formula & symmetry & case & functional & remark & result \\
\hline
Pb$_{5}$SnS$_{2}$Te$_{4}$ & Pm & -1.2% isotropic strain within the (100) plane & r²SCAN & - & maximum first-shell bond length around lead 3.496 Å; strain perpendicular to the (100) plane 1.456 % \\
K2CaHfS4 & P2/m & - & GW (G0W0@HSE06) & - & computed minimum direct band gap 2.978 eV \\
Ba$_{10}$CaLa & I4/mmm & - & GGA-PBEsol & - & density of states within about 0.4 eV of the Fermi energy 1.533 states/eV per atom; G$_{VRH}$ 6.86 GPa; VRH-averaged elastic modulus E 16.92 GPa; ω$_{max}$(Γ) of the simulation cell 112.9 cm-1; ν$_{H}$ 0.233; aggregate compressional wave velocity V$_{P}$ 2.218 km/s \\
Mg$_{2}$CdZnS$_{4}$ & P$\bar{4}$2m & - & r²SCAN & - & static dielectric constant ε$_{0}$ 7 \\
CIN & R3m & at p = 2 GPa & vdW-DF2 & - & computed VBM–CBM gap 3.8 eV \\
Cu$_{2}$NiSnO$_{4}$ & P2/m & - & r²SCAN & - & net spin moment 0.2 μ_B/atom \\
LaLuP2 & P4/mmm & - & LDA & - & volume per atom 23 Å^3/atom \\
Cu$_{2}$Au$_{3}$Sn & C2/m & - & r²SCAN & doubtful: it relaxed to a cell whose proportions differ from the given one's by over 8% & bulk modulus B$_{0}$ 83 GPa \\